Simulation summary

formula & space group & case & method & remark & result \\
\hline
orthorhombic Hf3PAs & Cmcm & - & MS0 & - & electronic DOS in a window of about ±0.4 eV centered on the Fermi energy 0.520 states/eV per atom \\
orthorhombic Ti6InBi & Amm2 & neutral vacancy on the Bi sublattice (V_Bi), cell size N_atoms = 32 & GGA-PBEsol & doubtful: the average over energy may be far from the value at the Fermi level itself, and can even change the other way & electronic DOS in a window of about ±0.4 eV centered on the Fermi energy 1.356 states/eV per atom \\
tetragonal rutile vanadium dioxide & - & - & MS-B86bl & - & electronic DOS in a window of about ±0.4 eV centered on the Fermi energy 0.436 states/eV per atom; spin polarisation in the vicinity of the Fermi level 99.54 %; largest local spin magnetic moment μ_spin 1.124 μB \\
SrLa3Al8 & P3m1 & Ga substituting for Al (site 1 of 4), 1 in 24 & r2SCAN meta-GGA & - & electronic DOS in a window of about ±0.4 eV centered on the Fermi energy 0.569 states/eV per atom \\